First-principles data

- PdSeO3 in bilayer form: r²SCAN+rVV10 interlayer separation energy 0.404 J m-2, shear stiffness 40.4 GPa/nm, interlayer gap measured between outermost atom centers 2.09 Å
- Ti(0001) [P63/mmc]/La2SiO5(100) [P21/c] interface: r²SCAN+rVV10 minimum atom–atom distance between film and substrate 2.00 Å, dipole-induced potential shift at the interface 3.53 eV